Relaxed structures from a DFT study of interstitial H near the interface of amorphous SiO2 on monolayer MoS2

They can include metastable forms and reference structures, such as a clean host or a free molecule. Learned potentials proposed many of the starting structures, and made any amorphous part.

A periodic cell (H9Mo16O86S32Si41, charge -1), relaxed in r2SCAN+rVV10:
184
Lattice="12.6898 0 0 0 10.9897 0 0 0 22.2049" pbc="T T T"
H 9.169 0.811 0.334
S 10.131 0.259 1.205
S 8.685 2.947 1.448
S 0.732 0.138 1.547
S 3.916 0.177 1.498
S 7.074 0.184 1.451
S 2.352 2.918 1.504
S 5.512 2.931 1.475
S 11.912 2.918 1.471
S 0.779 5.681 1.512
S 3.936 5.67 1.498
S 7.116 5.669 1.479
S 10.316 5.675 1.497
S 5.519 8.418 1.485
S 8.73 8.4 1.467
S 2.353 8.419 1.564
S 11.884 8.461 1.561
Mo 3.949 2.01 3.05
Mo 7.11 2.013 3.012
Mo 10.271 1.98 2.956
Mo 11.879 4.742 3.044
Mo 5.532 4.754 3.04
Mo 8.711 4.754 3.031
Mo 7.13 7.508 3.02
Mo 5.521 10.257 3.039
Mo 8.703 10.273 2.959
Mo 0.785 1.982 3.065
Mo 2.365 4.748 3.065
Mo 0.769 7.485 3.102
Mo 3.956 7.489 3.065
Mo 10.307 7.497 3.063
Mo 2.365 10.261 3.097
Mo 11.922 10.225 3.204
S 10.243 0.183 4.547
S 3.969 0.193 4.621
S 7.138 0.178 4.562
S 2.366 2.916 4.616
S 5.548 2.923 4.594
S 8.72 2.9 4.558
S 11.855 2.901 4.562
S 0.767 5.635 4.631
S 10.287 5.65 4.6
S 3.96 5.658 4.615
S 7.132 5.678 4.583
S 2.377 8.408 4.639
S 5.56 8.416 4.58
S 8.701 8.44 4.568
S 0.815 0.193 4.684
S 11.872 8.367 4.685
H 10.567 1.067 6.716
H 4.905 8.935 6.654
H 11.665 6.55 7.026
O 11.395 1.243 7.176
O 4.604 9.467 7.403
O 10.99 3.907 7.685
H 10.257 8.24 7.676
O 9.695 9.032 7.696
O 11.074 6.58 7.788
Si 11.771 2.534 8.037
O 0.708 2.743 7.951
O 7.213 9.794 7.987
Si 5.679 10.035 8.451
Si 10.865 5.21 8.645
O 5.341 0.606 8.717
Si 8.447 9.02 8.703
O 3.16 2.112 8.893
O 8.027 7.518 9.142
Si 1.606 2.305 9.234
O 9.376 5.266 9.274
Si 4.618 1.781 9.528
O 5.57 3.075 9.478
O 6.651 5.36 9.51
O 11.453 2.222 9.626
O 0.979 0.883 9.777
O 12.022 5.08 9.774
Si 8.069 6.071 9.812
O 5.563 9.268 9.873
O 8.779 9.786 10.091
Si 5.575 4.457 10.301
O 4.082 5.062 10.28
Si 12.182 1.027 10.442
O 1.367 3.425 10.405
O 11.241 10.704 10.422
O 1.676 6.02 10.459
Si 0.612 4.826 10.717
O 3.737 7.585 10.705
Si 9.733 10.652 11.021
O 9.146 1.185 11.123
O 4.457 1.484 11.116
Si 3.169 6.137 11.053
Si 4.565 8.893 11.061
O 3.489 10.078 11.313
O 8.144 6.029 11.435
O 5.904 4.319 11.894
O 12.467 1.425 11.997
O 10.592 5.935 12.013
Si 3.778 0.449 12.144
O 9.18 3.611 12.189
O 0.214 4.942 12.306
O 7.016 2.084 12.413
Si 8.641 2.091 12.367
Si 9.18 5.235 12.375
O 5.479 8.689 12.393
O 0.776 10.027 12.515
O 9.751 10.036 12.534
O 2.397 1.095 12.672
O 3.154 5.911 12.671
O 12.565 7.56 12.765
Si 0.866 0.623 12.881
Si 11.92 6.086 12.919
Si 6.097 3.24 13.072
O 4.796 0.032 13.343
Si 0.728 8.727 13.47
O 7.331 10.287 13.519
Si 5.812 9.771 13.556
O 9.103 1.282 13.717
O 4.692 2.729 13.712
O 2.247 8.181 13.708
Si 8.887 10.648 13.773
O 8.906 5.531 13.931
Si 2.811 6.694 14.045
O 6.918 3.833 14.349
O 0.477 0.834 14.428
O 11.444 5.951 14.468
O 1.633 5.972 14.924
O 4.175 6.79 14.93
O 0.086 9.236 14.886
O 5.581 9.056 14.977
Si 9.937 5.989 15.083
Si 4.09 2.8 15.221
O 2.849 3.801 15.226
O 9.385 10.031 15.164
O 9.35 7.422 15.543
Si 0.297 10.695 15.574
O 3.585 1.353 15.727
Si 4.852 7.922 15.863
Si 6.798 3.613 15.95
Si 1.839 4.777 16.008
O 5.222 3.369 16.243
O 9.955 4.944 16.314
Si 9.274 8.861 16.269
O 7.627 2.295 16.431
O 11.772 0.192 16.477
O 0.538 3.902 16.474
O 1.649 10.668 16.455
O 3.695 8.651 16.731
O 7.396 4.862 16.801
O 5.959 7.353 16.921
Si 2.697 0.798 16.959
O 7.888 9.1 17.101
O 10.556 8.893 17.231
O 2.482 5.384 17.371
Si 8.873 4.869 17.52
O 9.63 1.065 17.611
O 1.915 2.009 17.686
Si 11.192 0.786 17.856
Si 8.391 2.056 17.856
Si 0.636 3.005 17.852
O 3.669 0.047 18.003
Si 6.705 8.373 17.966
Si 3.884 9.435 18.142
O 11.999 2.156 18.192
O 8.986 3.489 18.352
O 9.179 6.129 18.45
O 5.477 9.301 18.538
O 0.021 8.457 18.666
Si 11.197 9.037 18.709
H 6.831 0.748 18.84
O 7.381 1.52 18.994
Si 2.136 5.2 18.967
O 11.311 10.641 19.016
O 0.995 4.029 19.052
O 2.751 8.851 19.127
O 7.441 7.795 19.281
O 1.575 6.567 19.574
Si 1.338 8.163 19.592
H 3.83 3.944 19.749
Si 8.915 7.187 19.652
O 10.147 8.258 19.681
O 3.462 4.827 19.808
O 0.91 8.738 21.024
O 8.881 6.478 21.083
H 8.061 6.2 21.504
H 1.509 8.675 21.783

A periodic cell (H9Mo16O86S32Si41, net moment 1 μB), relaxed in r2SCAN+rVV10:
184
Lattice="12.6898 0 0 0 10.9897 0 0 0 22.2049" pbc="T T T"
H 9.722 3.328 0.36
S 8.858 2.825 1.326
S 0.829 0.021 1.515
S 3.988 0.023 1.532
S 7.146 0.032 1.528
S 10.339 -0.001 1.485
S 2.415 2.775 1.518
S 5.58 2.755 1.532
S 11.963 2.775 1.491
S 0.836 5.527 1.512
S 3.989 5.511 1.521
S 7.144 5.517 1.495
S 10.366 5.542 1.492
S 5.571 8.266 1.518
S 8.752 8.276 1.502
S 11.927 8.263 1.517
S 2.418 8.264 1.553
Mo 10.35 1.856 3.01
Mo 8.769 4.602 3.01
Mo 7.12 1.827 3.135
Mo 0.828 1.855 3.068
Mo 3.984 1.858 3.085
Mo 2.406 4.6 3.082
Mo 5.579 4.592 3.069
Mo 11.931 4.609 3.052
Mo 0.817 7.348 3.082
Mo 3.998 7.336 3.083
Mo 7.173 7.345 3.052
Mo 10.336 7.353 3.061
Mo 2.404 10.103 3.09
Mo 5.572 10.09 3.087
Mo 8.745 10.097 3.055
Mo 11.923 10.098 3.062
S 0.806 0.029 4.635
S 3.987 0.031 4.64
S 10.323 0.031 4.584
S 2.395 2.769 4.64
S 8.764 2.77 4.568
S 11.911 2.775 4.587
S 0.808 5.514 4.636
S 3.999 5.506 4.637
S 7.188 5.504 4.597
S 10.325 5.507 4.598
S 5.595 8.241 4.619
S 2.407 8.262 4.641
S 8.748 8.263 4.615
S 11.912 8.268 4.63
S 5.557 2.776 4.662
S 7.16 10.986 4.656
H 4.877 8.767 6.831
O 11.162 1.349 7.113
H 11.825 6.69 7.223
O 4.62 9.531 7.358
H 10.794 0.54 7.483
O 10.989 3.951 7.661
H 10.251 8.348 7.696
O 9.715 9.158 7.748
O 11.039 6.633 7.777
O 0.648 2.725 7.913
Si 11.706 2.551 8.037
O 7.209 9.853 8.003
Si 5.667 10.082 8.455
Si 10.843 5.249 8.629
O 5.296 0.644 8.699
Si 8.434 9.075 8.731
O 3.114 2.134 8.859
O 8.037 7.548 9.088
Si 1.56 2.323 9.205
O 9.345 5.29 9.227
O 5.524 3.123 9.436
Si 4.575 1.827 9.508
O 6.626 5.405 9.476
O 11.4 2.231 9.617
O 12.003 5.121 9.749
O 0.933 0.905 9.761
Si 8.05 6.104 9.78
O 5.546 9.288 9.857
O 8.742 9.802 10.14
O 4.062 5.118 10.249
Si 5.549 4.501 10.273
O 1.322 3.454 10.362
O 1.655 6.05 10.432
O 11.202 10.734 10.411
Si 12.149 1.056 10.452
Si 0.589 4.861 10.698
O 3.7 7.637 10.69
Si 3.145 6.182 11.035
O 9.123 1.218 11.132
O 4.419 1.544 11.096
Si 4.541 8.936 11.053
Si 9.706 10.684 11.052
O 3.477 10.133 11.285
O 8.129 6.069 11.399
O 5.882 4.356 11.862
O 12.44 1.462 11.996
O 10.573 5.969 11.987
Si 3.756 0.499 12.13
O 9.152 3.653 12.176
O 0.191 4.977 12.284
O 6.987 2.125 12.401
Si 8.612 2.134 12.368
Si 9.157 5.278 12.354
O 5.454 8.733 12.382
O 0.751 10.067 12.502
O 3.132 5.948 12.649
O 9.746 10.084 12.564
O 2.372 1.136 12.659
O 12.545 7.597 12.739
Si 0.845 0.659 12.88
Si 11.897 6.124 12.898
Si 6.069 3.287 13.053
O 4.779 0.081 13.322
Si 0.705 8.763 13.453
Si 5.788 9.816 13.548
O 7.311 10.325 13.515
O 9.07 1.333 13.723
O 4.665 2.777 13.693
O 2.226 8.219 13.684
Si 8.861 10.699 13.791
O 8.878 5.589 13.906
Si 2.787 6.731 14.024
O 6.889 3.889 14.326
O 0.453 0.868 14.424
O 11.417 5.995 14.445
O 1.604 6.006 14.894
O 4.149 6.827 14.912
O 0.067 9.267 14.872
O 5.546 9.102 14.967
Si 9.911 6.039 15.06
Si 4.067 2.841 15.205
O 2.822 3.836 15.21
O 9.352 10.089 15.186
O 9.327 7.472 15.526
Si 0.28 10.722 15.566
O 3.571 1.392 15.714
Si 4.822 7.959 15.848
Si 6.774 3.663 15.928
Si 1.807 4.815 15.981
O 5.198 3.416 16.226
O 9.929 4.992 16.291
Si 9.246 8.9 16.271
O 7.607 2.344 16.403
O 1.637 10.698 16.44
O 11.759 0.209 16.48
O 0.51 3.938 16.456
O 3.666 8.681 16.722
O 7.372 4.907 16.788
Si 2.68 0.834 16.942
O 5.931 7.387 16.904
O 7.862 9.13 17.108
O 10.526 8.918 17.239
O 2.448 5.434 17.342
Si 8.852 4.91 17.498
O 9.61 1.108 17.587
O 1.895 2.044 17.667
Si 11.168 0.823 17.844
Si 8.371 2.099 17.825
Si 0.616 3.041 17.832
O 3.649 0.082 17.991
Si 6.672 8.399 17.959
Si 3.857 9.469 18.129
O 11.98 2.19 18.183
O 8.966 3.53 18.332
O 9.164 6.16 18.446
O 5.446 9.325 18.538
O 12.674 8.499 18.699
Si 11.159 9.079 18.715
H 6.792 0.807 18.792
Si 2.113 5.243 18.936
O 7.359 1.563 18.965
O 0.975 4.069 19.031
O 11.269 10.684 19.017
O 2.723 8.888 19.12
O 7.406 7.809 19.274
H 3.943 4.089 19.515
O 1.546 6.598 19.573
Si 8.887 7.221 19.637
Si 1.318 8.195 19.588
O 10.112 8.298 19.694
O 3.451 4.874 19.765
O 0.93 8.756 21.047
O 8.843 6.516 21.083
H 8.005 6.172 21.41
H 1.593 8.698 21.747

A periodic cell (H9Mo16O86S32Si41, net moment 1 μB), relaxed in r2SCAN+rVV10:
184
Lattice="12.6898 0 0 0 10.9897 0 0 0 22.2049" pbc="T T T"
H 9.441 0.56 0.354
S 10.304 0.066 1.323
S 4.043 0.014 1.515
S 7.192 0.019 1.487
S 2.473 2.765 1.511
S 5.635 2.767 1.501
S 8.8 2.784 1.481
S 12.012 2.77 1.482
S 0.898 5.519 1.514
S 4.054 5.509 1.517
S 7.22 5.505 1.504
S 10.413 5.515 1.497
S 8.822 8.246 1.487
S 5.633 8.255 1.507
S 11.998 8.263 1.544
S 0.884 10.988 1.537
S 2.477 8.257 1.562
Mo 7.228 1.85 3.047
Mo 10.395 1.851 3.004
Mo 8.821 4.594 3.048
Mo 11.993 4.595 3.049
Mo 7.238 7.342 3.046
Mo 8.8 10.091 3.006
Mo 0.887 1.843 3.062
Mo 4.061 1.848 3.064
Mo 2.475 4.59 3.076
Mo 5.643 4.59 3.066
Mo 0.886 7.327 3.097
Mo 4.067 7.33 3.082
Mo 10.401 7.341 3.06
Mo 2.482 10.099 3.099
Mo 5.638 10.093 3.064
Mo 12.041 10.059 3.145
S 10.383 0.012 4.548
S 4.074 0.033 4.632
S 7.245 0.015 4.6
S 2.472 2.756 4.625
S 5.654 2.759 4.62
S 8.832 2.753 4.595
S 11.975 2.762 4.578
S 0.879 5.487 4.637
S 4.065 5.498 4.635
S 7.242 5.511 4.61
S 10.399 5.502 4.606
S 2.482 8.252 4.647
S 5.666 8.252 4.61
S 8.813 8.271 4.595
S 0.908 0.032 4.67
S 11.984 8.223 4.668
H 4.847 8.741 6.844
O 11.156 1.351 7.092
H 11.787 6.692 7.19
O 4.601 9.522 7.35
H 10.76 0.553 7.458
O 10.975 3.954 7.646
H 10.239 8.355 7.689
O 9.7 9.163 7.737
O 11.019 6.637 7.77
O 0.634 2.729 7.897
Si 11.693 2.554 8.019
O 7.191 9.849 7.986
Si 5.65 10.078 8.442
Si 10.829 5.25 8.616
O 5.279 0.642 8.679
Si 8.417 9.076 8.718
O 3.099 2.135 8.842
O 8.025 7.549 9.077
Si 1.546 2.324 9.189
O 9.332 5.287 9.218
O 5.51 3.122 9.418
Si 4.561 1.826 9.49
O 6.613 5.405 9.46
O 11.384 2.23 9.598
O 0.917 0.906 9.744
O 11.989 5.121 9.736
Si 8.037 6.104 9.768
O 5.535 9.291 9.848
O 8.722 9.808 10.126
O 4.048 5.117 10.232
O 1.308 3.454 10.347
Si 5.535 4.5 10.255
Si 12.133 1.055 10.434
O 1.643 6.051 10.419
O 11.186 10.733 10.395
Si 0.576 4.862 10.683
O 3.691 7.636 10.675
Si 3.133 6.182 11.019
Si 4.528 8.936 11.041
Si 9.69 10.686 11.037
O 9.111 1.221 11.119
O 4.405 1.542 11.078
O 3.462 10.132 11.272
O 8.114 6.069 11.388
O 5.869 4.355 11.843
O 12.425 1.462 11.978
O 10.559 5.97 11.974
Si 3.742 0.5 12.114
O 9.139 3.655 12.166
O 0.178 4.977 12.269
Si 9.143 5.279 12.343
O 6.975 2.126 12.387
Si 8.6 2.136 12.356
O 5.44 8.734 12.372
O 0.736 10.068 12.486
O 9.73 10.084 12.549
O 2.357 1.137 12.643
O 3.122 5.95 12.634
O 12.532 7.598 12.725
Si 0.829 0.661 12.862
Si 11.885 6.124 12.884
Si 6.056 3.289 13.036
O 4.766 0.084 13.306
Si 0.693 8.764 13.437
Si 5.773 9.818 13.537
O 7.297 10.325 13.507
O 9.057 1.333 13.711
O 4.652 2.779 13.676
O 2.214 8.222 13.666
Si 8.847 10.699 13.778
O 8.866 5.593 13.895
Si 2.775 6.734 14.008
O 6.875 3.894 14.309
O 0.437 0.869 14.407
O 11.406 5.994 14.431
O 1.591 6.01 14.877
O 4.136 6.83 14.898
O 0.055 9.268 14.857
Si 9.9 6.04 15.049
O 5.527 9.108 14.957
Si 4.053 2.846 15.187
O 2.804 3.836 15.188
O 9.343 10.089 15.172
O 9.32 7.473 15.517
Si 0.271 10.723 15.55
O 3.564 1.396 15.698
Si 4.808 7.961 15.837
Si 6.757 3.671 15.911
Si 1.794 4.817 15.962
O 5.181 3.429 16.207
O 9.917 4.993 16.28
Si 9.238 8.902 16.259
O 7.584 2.348 16.387
O 0.497 3.942 16.439
O 1.633 10.698 16.416
O 11.756 0.209 16.472
O 3.651 8.677 16.715
O 7.36 4.912 16.77
Si 2.671 0.836 16.924
O 5.92 7.39 16.89
O 7.853 9.132 17.096
O 10.519 8.922 17.227
O 2.441 5.434 17.322
Si 8.838 4.912 17.485
O 9.6 1.118 17.555
O 1.879 2.043 17.646
Si 11.156 0.831 17.827
Si 8.355 2.099 17.804
Si 0.605 3.044 17.815
Si 6.662 8.401 17.945
O 3.639 0.085 17.974
Si 3.846 9.472 18.118
O 11.967 2.197 18.168
O 8.944 3.53 18.317
O 9.15 6.16 18.435
O 5.437 9.329 18.523
H 6.764 0.809 18.749
O 12.662 8.52 18.703
Si 11.144 9.091 18.706
O 7.351 1.544 18.943
Si 2.104 5.248 18.915
O 0.97 4.071 19.013
O 11.243 10.697 19.006
O 2.713 8.898 19.113
O 7.394 7.809 19.261
H 3.936 4.103 19.502
O 1.532 6.604 19.546
Si 8.877 7.224 19.625
Si 1.309 8.201 19.582
O 3.442 4.887 19.748
O 10.093 8.312 19.682
O 8.852 6.535 21.078
O 0.935 8.745 21.052
H 8.066 6.061 21.366
H 1.603 8.682 21.746

A periodic cell (H9Mo16O86S32Si41, charge +1), relaxed in r2SCAN+rVV10:
184
Lattice="12.6898 0 0 0 10.9897 0 0 0 22.2049" pbc="T T T"
S 0.843 0.009 1.475
S 4.018 0.01 1.465
S 7.193 0.007 1.468
S 10.365 0.001 1.47
S 2.431 2.76 1.462
S 5.614 2.753 1.462
S 8.784 2.751 1.467
S 11.951 2.757 1.465
S 0.847 5.511 1.468
S 4.02 5.5 1.462
S 7.198 5.497 1.473
S 10.371 5.503 1.477
S 11.938 8.247 1.486
S 2.441 8.254 1.5
S 5.613 8.253 1.469
S 8.786 8.259 1.477
Mo 0.85 1.843 3.023
Mo 4.023 1.845 3.014
Mo 7.196 1.839 3.023
Mo 10.367 1.836 3.025
Mo 2.434 4.589 3.023
Mo 5.608 4.582 3.02
Mo 8.786 4.58 3.026
Mo 11.954 4.591 3.024
Mo 0.844 7.335 3.035
Mo 4.029 7.33 3.025
Mo 7.202 7.334 3.022
Mo 10.361 7.332 3.038
Mo 2.435 10.096 3.034
Mo 5.605 10.088 3.025
Mo 8.775 10.08 3.03
Mo 11.95 10.082 3.034
S 0.846 0.018 4.591
S 4.021 0.028 4.577
S 7.188 0.012 4.586
S 10.355 0.002 4.576
S 8.784 2.749 4.586
S 2.438 2.757 4.578
S 5.607 2.755 4.578
S 11.956 2.764 4.567
S 0.848 5.501 4.587
S 4.024 5.498 4.578
S 7.196 5.497 4.578
S 10.365 5.495 4.586
S 5.616 8.246 4.57
S 8.773 8.248 4.591
S 11.948 8.249 4.597
S 2.441 8.255 4.586
H 4.822 8.784 6.844
O 11.148 1.372 7.105
H 11.845 6.728 7.315
O 4.613 9.599 7.311
H 10.777 0.56 7.469
O 10.972 3.964 7.677
H 10.23 8.359 7.716
O 11.024 6.645 7.811
O 9.692 9.168 7.757
O 0.633 2.734 7.929
Si 11.691 2.562 8.046
O 7.189 9.867 8.017
Si 5.643 10.096 8.451
O 5.285 0.654 8.738
Si 10.819 5.255 8.652
Si 8.413 9.088 8.743
O 3.099 2.143 8.881
O 8.016 7.562 9.103
Si 1.544 2.327 9.22
O 9.318 5.297 9.243
Si 4.56 1.843 9.531
O 5.503 3.143 9.459
O 6.596 5.427 9.504
O 11.381 2.228 9.623
O 0.919 0.907 9.776
O 11.973 5.117 9.779
Si 8.026 6.119 9.795
O 5.485 9.249 9.82
O 8.72 9.815 10.155
Si 5.528 4.516 10.302
O 4.039 5.13 10.301
O 1.3 3.452 10.386
O 11.189 10.733 10.424
Si 12.133 1.056 10.459
O 1.625 6.049 10.469
Si 0.562 4.855 10.721
O 3.649 7.648 10.764
O 4.406 1.572 11.124
Si 3.109 6.184 11.08
Si 4.517 8.946 11.055
Si 9.692 10.691 11.062
O 9.115 1.227 11.15
O 3.469 10.157 11.293
O 8.108 6.085 11.417
O 5.869 4.363 11.893
O 12.423 1.462 12.007
O 10.551 5.991 12.007
Si 3.746 0.516 12.145
O 9.137 3.668 12.194
O 0.165 4.971 12.312
O 6.979 2.129 12.427
Si 8.605 2.146 12.384
Si 9.135 5.293 12.367
O 5.459 8.765 12.371
O 0.744 10.073 12.533
O 9.739 10.093 12.577
O 2.361 1.147 12.686
O 3.079 5.946 12.702
O 12.542 7.596 12.772
Si 0.833 0.67 12.889
Si 11.877 6.128 12.912
Si 6.06 3.289 13.075
O 4.764 0.094 13.343
Si 0.684 8.772 13.483
Si 5.787 9.837 13.544
O 7.306 10.35 13.529
O 9.071 1.348 13.742
O 4.649 2.783 13.722
O 2.202 8.232 13.754
Si 8.857 10.715 13.799
O 8.86 5.602 13.923
Si 2.781 6.751 14.067
O 0.446 0.889 14.441
O 6.877 3.883 14.358
O 11.408 5.993 14.465
O 4.152 6.833 14.94
O 0.028 9.286 14.897
O 1.631 6.029 15.004
O 5.553 9.11 14.964
Si 9.898 6.04 15.073
Si 4.065 2.827 15.231
O 9.346 10.098 15.197
O 2.768 3.772 15.259
O 9.327 7.472 15.56
Si 0.255 10.742 15.574
O 3.586 1.377 15.768
Si 4.838 7.977 15.852
Si 6.751 3.669 15.957
Si 1.82 4.799 16.019
O 5.168 3.445 16.247
O 9.919 4.986 16.302
Si 9.24 8.91 16.278
O 11.755 0.278 16.5
O 7.559 2.341 16.456
O 0.476 3.99 16.53
O 1.606 10.708 16.465
O 3.675 8.7 16.729
O 7.36 4.911 16.812
O 5.931 7.402 16.921
Si 2.677 0.809 16.967
O 7.867 9.139 17.135
O 10.53 8.954 17.241
O 2.472 5.309 17.444
Si 8.843 4.911 17.509
O 9.57 1.103 17.63
O 1.866 2.043 17.684
Si 0.557 2.957 17.763
Si 11.117 0.805 17.872
Si 8.333 2.108 17.872
Si 6.679 8.406 17.979
O 3.596 0.064 18.057
O 11.936 2.196 18.249
Si 3.862 9.455 18.151
O 8.971 3.532 18.346
O 9.169 6.16 18.453
O 5.445 9.326 18.564
O 12.667 8.489 18.698
Si 11.146 9.075 18.723
H 6.714 0.887 18.869
O 7.352 1.585 19.037
Si 2.181 5.3 19.013
O 11.277 10.679 19.04
O 0.912 4.052 19.089
O 2.736 8.81 19.125
O 7.402 7.799 19.293
O 1.488 6.585 19.623
Si 1.297 8.222 19.604
Si 8.884 7.211 19.651
O 10.108 8.294 19.699
O 3.404 4.72 19.854
H 0.509 3.861 19.951
H 3.579 4.995 20.761
O 0.915 8.796 21.049
O 8.88 6.512 21.095
H 8.1 6.045 21.412
H 1.567 8.761 21.763

A periodic cell (H9Mo16O86S32Si41, charge +1), relaxed in r2SCAN+rVV10:
184
Lattice="12.6898 0 0 0 10.9897 0 0 0 22.2049" pbc="T T T"
S 0.756 0.058 1.51
S 3.927 0.06 1.502
S 7.102 0.059 1.502
S 10.279 0.052 1.505
S 2.344 2.813 1.502
S 5.522 2.806 1.501
S 8.696 2.802 1.503
S 11.866 2.807 1.502
S 7.107 5.547 1.509
S 0.763 5.56 1.51
S 3.931 5.55 1.507
S 10.287 5.551 1.514
S 2.351 8.3 1.539
S 5.52 8.299 1.506
S 8.698 8.307 1.511
S 11.855 8.296 1.522
Mo 0.763 1.891 3.06
Mo 3.933 1.894 3.053
Mo 7.107 1.89 3.059
Mo 10.279 1.886 3.06
Mo 2.348 4.639 3.067
Mo 5.517 4.634 3.061
Mo 8.698 4.63 3.062
Mo 11.868 4.64 3.062
Mo 0.755 7.383 3.076
Mo 3.939 7.376 3.067
Mo 7.114 7.383 3.057
Mo 10.274 7.382 3.072
Mo 2.346 10.143 3.07
Mo 5.515 10.138 3.059
Mo 8.686 10.13 3.061
Mo 11.862 10.131 3.07
S 0.758 0.066 4.627
S 3.932 0.075 4.613
S 7.1 0.061 4.619
S 10.263 0.051 4.607
S 2.35 2.804 4.618
S 5.519 2.804 4.616
S 8.695 2.8 4.621
S 11.87 2.813 4.6
S 3.937 5.547 4.624
S 7.109 5.549 4.615
S 10.276 5.545 4.621
S 0.758 5.55 4.63
S 2.351 8.304 4.626
S 5.529 8.295 4.603
S 8.685 8.299 4.624
S 11.858 8.3 4.633
H 4.823 8.872 6.783
O 11.231 1.327 7.099
H 11.796 6.682 7.2
O 4.606 9.635 7.33
H 10.759 0.566 7.453
O 10.99 3.945 7.654
H 10.262 8.38 7.703
O 11.031 6.63 7.783
O 9.724 9.187 7.762
O 0.668 2.733 7.914
Si 11.726 2.551 8.021
O 7.203 9.848 7.999
Si 5.665 10.092 8.454
Si 10.842 5.241 8.624
Si 8.435 9.088 8.731
O 5.341 0.649 8.786
O 3.137 2.121 8.885
O 8.063 7.558 9.097
Si 1.577 2.313 9.202
O 9.352 5.283 9.248
Si 4.597 1.844 9.549
O 5.539 3.145 9.473
O 6.636 5.42 9.508
O 11.401 2.226 9.599
O 12.007 5.104 9.741
O 0.937 0.897 9.755
Si 8.064 6.116 9.789
O 5.514 9.226 9.813
O 8.72 9.832 10.142
Si 5.563 4.52 10.309
O 4.084 5.15 10.276
Si 12.149 1.054 10.432
O 1.337 3.44 10.366
O 1.659 6.042 10.414
O 11.195 10.736 10.422
Si 0.599 4.847 10.676
O 3.656 7.665 10.781
Si 3.132 6.186 11.048
O 4.438 1.603 11.149
Si 4.545 8.954 11.053
Si 9.696 10.699 11.051
O 9.124 1.239 11.15
O 3.512 10.181 11.283
O 8.132 6.092 11.414
O 5.88 4.37 11.912
O 12.445 1.469 11.978
O 10.58 5.984 11.963
Si 3.773 0.533 12.15
O 9.16 3.678 12.211
O 0.2 4.973 12.267
Si 8.63 2.156 12.388
Si 9.167 5.304 12.355
O 5.491 8.786 12.369
O 7.006 2.146 12.46
O 0.797 10.08 12.478
O 12.578 7.609 12.642
O 9.729 10.093 12.566
O 2.385 1.163 12.685
O 3.084 5.911 12.661
Si 0.858 0.676 12.85
Si 11.92 6.145 12.839
Si 6.09 3.31 13.104
O 4.776 0.107 13.361
Si 0.713 8.759 13.397
Si 5.792 9.844 13.56
O 7.314 10.36 13.584
O 9.103 1.354 13.742
O 2.215 8.204 13.707
O 4.708 2.789 13.796
Si 8.873 10.724 13.799
O 8.914 5.643 13.914
Si 2.783 6.715 14.024
O 0.436 0.866 14.399
O 6.928 3.917 14.383
O 11.468 6.078 14.403
O 0.011 9.251 14.803
O 1.622 5.992 14.937
O 4.164 6.797 14.884
Si 9.974 6.105 15.031
O 5.524 9.105 14.965
O 9.395 10.127 15.198
Si 4.133 2.842 15.311
O 2.897 3.848 15.35
Si 0.326 10.68 15.493
O 9.379 7.504 15.576
Si 4.84 7.925 15.82
O 3.603 1.42 15.862
Si 6.852 3.633 15.97
Si 1.833 4.827 16.03
O 5.291 3.387 16.323
O 10.05 5.05 16.26
Si 9.256 8.944 16.281
O 1.726 10.573 16.283
O 7.693 2.288 16.394
O 11.912 0.24 16.524
O 0.534 3.891 16.458
O 3.681 8.588 16.737
O 5.981 7.344 16.841
O 7.509 4.801 16.903
Si 2.663 0.706 16.954
O 7.859 9.15 17.099
O 10.527 9.024 17.275
O 2.383 5.43 17.435
Si 9.029 4.869 17.487
O 9.595 0.911 17.612
O 1.662 1.783 17.689
Si 11.145 0.633 17.841
Si 8.465 2.049 17.792
Si 0.631 2.998 17.805
Si 6.697 8.343 17.923
O 3.573 10.943 18.048
O 11.778 2.263 18.151
O 9.364 3.395 18.156
Si 3.859 9.341 18.159
H 10.983 2.886 18.254
O 5.454 9.22 18.548
O 9.316 6.01 18.557
O 0.007 8.406 18.664
Si 11.2 9.006 18.747
H 6.838 1.064 19.015
O 7.489 1.77 19.035
Si 2.067 5.185 19.023
O 0.957 3.953 19.051
O 2.744 8.704 19.139
O 11.377 10.627 19.077
O 7.47 7.688 19.181
Si 1.304 8.107 19.624
H 3.902 4.023 19.653
O 1.445 6.495 19.691
Si 8.926 7.139 19.662
O 10.143 8.234 19.698
O 3.391 4.809 19.855
O 0.875 8.77 21.019
O 8.838 6.514 21.13
H 8.011 6.187 21.5
H 1.471 8.71 21.781
